First-principles data

Crystal	System	Method	Remark	log10 of the equilibrium fractional coverage by the intact molecule at 250 °C, ignoring reactions
amorphous HfO<sub>2</sub> surface with an OH density of 6.7 nm⁻²	tris(methylcyclopentadienyl)yttrium adsorbed on a full inhibitor layer of butanethiol (bound by BuSH + OH* → C4H9S* + H2O; 3.3 per nm²), less one molecule per cell,, supercell area 1.19 nm², p<sub>gas</sub> = 10 Pa	transition-state theory on r2SCAN+rVV10	not checked against measurements; one patch of a glass that a learned potential made; with estimated vibrations	-2.1
pristine Cu(111)	bis(cyclopentadienyl)dimethylhafnium adsorbed on a full inhibitor layer of acetylacetone (enol) (bound by Hacac → C5H7O2* + ½ H2; 2.7 per nm²), supercell area 1.48 nm², p<sub>gas</sub> = 10 Pa	transition-state theory on r2SCAN+rVV10	not checked against measurements; with estimated vibrations	-8.6
bare TiN(100)	trimethylgallium adsorbed on a full inhibitor layer of butanethiol (bound by BuSH → C4H9S* + ½ H2; 5.6 per nm²), 1.78 nm² cell, gas at 10 Pa	transition-state theory on optB88-vdW//r2SCAN+rVV10	not checked against measurements; its electronic state is in doubt; the reference layer relaxed to a lower form; with estimated vibrations	-8.3
a-Si<sub>3</sub>N<sub>4</sub> with 4.3 NH<sub>2</sub>/nm² and 4.3 NH/nm²	(cyclopentadienyl)tris(dimethylamido)hafnium adsorbed on a full inhibitor layer of octylphosphonic acid (bound by OctPO3H2 + NH2* → PC8H18O3* + NH3; 4.3 per nm²), less one molecule per cell,, supercell area 1.16 nm², p<sub>gas</sub> = 10 Pa	transition-state theory on optB88-vdW//r2SCAN+rVV10	not checked against measurements; one patch of a glass that a learned potential made; the reference layer relaxed to a lower form; the slab has a lower form; with estimated vibrations	-6.8
methylated amorphous SiO2 (a model of SiOCH), with 2.8 Si-CH3 and 1.4 OH per nm²	bis(ethylcyclopentadienyl)ruthenium adsorbed on a full inhibitor layer of (3-aminopropyl)triethoxysilane (bound by APTES + H* → SiC7H18NO2* + C2H6O; 0.7 per nm²), 1.45 nm² cell, gas at 10 Pa	transition-state theory on r2SCAN+rVV10	not checked against measurements; one patch of a glass that a learned potential made; the slab may have a lower form; with estimated vibrations	-7.4
pristine Ru(0001)	tricarbonyl(trimethylenemethane)ruthenium adsorbed on a full inhibitor layer of (3-aminopropyl)triethoxysilane (bound by APTES → SiC9H22NO3* + ½ H2; 1.3 per nm²), supercell area 1.57 nm², p<sub>gas</sub> = 10 Pa	transition-state theory on rev-vdW-DF2//r2SCAN+rVV10	not checked against measurements; it binds more strongly between the inhibitors; with estimated vibrations	-9.9
amorphous Ta<sub>2</sub>O<sub>5</sub> surface with an OH density of 4.7 nm⁻²	H2 adsorbed on a full inhibitor layer of ethanol (bound by EtOH + OH* → C2H5O* + H2O; 4.7 per nm²), supercell area 1.27 nm², p<sub>gas</sub> = 10 Pa	transition-state theory on HSE06-D3(BJ)//r2SCAN+rVV10	r2SCAN+rVV10 missed its lab check on layers' densities and losses; one patch of a glass that a learned potential made; the slab has a lower form	-7.4
pristine W(110)	tetrakis(dimethylamido)zirconium adsorbed on a full inhibitor layer of aniline (bound by aniline → C6H6N* + ½ H2; 2.7 per nm²), supercell area 1.48 nm², p<sub>gas</sub> = 10 Pa	transition-state theory on rev-vdW-DF2//r2SCAN+rVV10	not checked against measurements; with estimated vibrations	-7.7
bare Mo(110)	H2 adsorbed on a full inhibitor layer of 2,2,6,6-tetramethyl-3,5-heptanedione (enol) (bound by Hthd → C11H19O2* + ½ H2; 1.3 per nm²), 1.54 nm² cell, gas at 10 Pa	transition-state theory on r2SCAN+rVV10	this method missed its lab check on layers' densities and losses; a bond of the adsorbed molecule is much longer than in the gas	-5.0
pristine Pt(111)	H2 adsorbed on a full inhibitor layer of pyridine (bound by pyridine → C5H4N* + ½ H2; 4.2 per nm²), supercell area 1.67 nm², p<sub>gas</sub> = 10 Pa	transition-state theory on r2SCAN+rVV10	this method missed its lab check on layers' densities and losses	-7.7
amorphous InGaZnO<sub>4</sub> surface with an OH density of 6.9 nm⁻²	bis(cyclopentadienyl)ruthenium adsorbed, supercell area 1.16 nm², p<sub>gas</sub> = 10 Pa	transition-state theory on optB88-vdW//r2SCAN+rVV10	not checked against measurements; one patch of a glass that a learned potential made; the slab has a lower form	-3.2